First-principles data

aluminum nitride (AlN) [P6<sub>3</sub>mc] (wurtzite structure, under a constant hydrostatic tension of 2 GPa, in tension along [2-1-10], other stresses relaxed, stress and strain counted from the hydrostatic state) was studied in r2SCAN meta-GGA, where its distance between the Al-N neighbours that the load stretches most (at 12.5% tensile strain) equals 1.976 Å, its distance between the Al-N neighbours that the load stretches most (at 15% tensile strain) equals 1.994 Å, its distance between the Al-N neighbours that the load stretches most (at 17.5% tensile strain) equals 2.006 Å, its distance between the Al-N neighbours that the load stretches most (at 18.2% tensile strain) equals 2.006 Å and its distance between the Al-N neighbours that the load stretches most (at 18.8% tensile strain) equals 2.006 Å.